SnGeSTe (Cm), (010) surface, 6.3 Å film
functional: DFT (PBE)
γ_surf: 0.29 J/m²

tetragonal Ba122(100) surface, 11.7 Å thick
functional: DFT (PBEsol)
remark: doubtful
γ_surf: 1.50 J/m²

ilmenite-type zinc metastannate(0001) surface (R-3), 4.8 Å thick
functional: DFT (PBEsol)
remark: doubtful: it includes the strain energy of another functional's geometry
γ_surf: 0.47 J/m²

ordered Ta0.5Nb0.5C(10-10) surface (P-3m1), 16.2 Å thick
functional: SevenNet-0 (machine-learned potential)
γ_surf: 2.08 J/m²

GePdPtSi(010) surface (Pmc2_1), 18.5 Å thick
functional: SevenNet-l3i5 (machine-learned potential)
γ_surf: 1.51 J/m²

ordered PbS0.5Se0.5(100) surface (P4/nmm), 4.3 Å thick
functional: PET-OMat-S (machine-learned potential)
γ_surf: 0.17 J/m²

HfO8TiW2(010) surface (Cmmm), 6.9 Å thick
functional: DFT (PBEsol)
γ_surf: 0.98 J/m²

NiRu(110) surface (P4/mmm), 9.0 Å thick
functional: r2SCAN meta-GGA
γ_surf: 2.81 J/m²

wurtzite copper(I) chloride(11-20) surface (P6_3mc), 7.5 Å thick
functional: PBE+D3(BJ)
remark: doubtful: it includes the strain energy of another functional's geometry
γ_surf: 0.22 J/m²

CGe2Si(11-20) surface (P3m1), 7.0 Å thick
functional: r2SCAN meta-GGA
remark: doubtful: it includes the strain energy of another functional's geometry
γ_surf: 0.50 J/m²

orthorhombic platinum silicide(010) surface, 9.0 Å thick
functional: MACE-MPA-0 (machine-learned potential)
γ_surf: 1.49 J/m²

TiCo (Pm-3m), (110) surface, 12.5 Å film
functional: PET-OMat-S (machine-learned potential)
γ_surf: 1.71 J/m²

ordered W0.5Mo0.5N(100) surface (Pnnm), 4.9 Å thick
functional: DFT (PBEsol)
remark: doubtful: it includes the strain energy of another functional's geometry
γ_surf: 2.17 J/m²

Cu2Ti(001) surface (Cmcm), 10.9 Å thick
functional: r2SCAN+rVV10
remark: doubtful: it includes the strain energy of another functional's geometry
γ_surf: 2.03 J/m²

Zn2SeTe (P3m1), (11-20) surface, 4.1 Å film
functional: PET-MAD-S 1.6+D3(BJ) (machine-learned potential)
γ_surf: 0.40 J/m²

Te8WZr(100) surface (P422), 6.6 Å thick
functional: DFT (PBE)
γ_surf: 0.13 J/m²